{"formula": "amorphous InGaZnO4 (a-InGaZnO4)", "case": "In atom (neighbours O at 2.13, 2.18, 2.20 and 2.33 Å; nearest metal Zn at 3.07 Å; 2.33 Å from the defect) with the most spin in its sphere at an O vacancy with one H 2.5 Å away (charge 0; as H on metal; the missing O was bonded to 2 In and 2 Zn; the metals nearest to the vacant site are In at 2.3 Å, Zn at 2.4 Å, Zn at 2.4 Å, In at 2.8 Å and Zn at 2.9 Å)", "xc": "HSE06 on r2SCAN geometries", "remark": "a learned potential made the glass; it may ionize in a larger cell; this form is never the stable one in HSE06", "spin-up minus spin-down s-electron count in the atomic PAW sphere [electrons]": 0.203, "p spin population ρ_p inside the atom's PAW sphere [electrons]": 0.025, "on-site d spin population (PAW sphere) [electrons]": 0.009}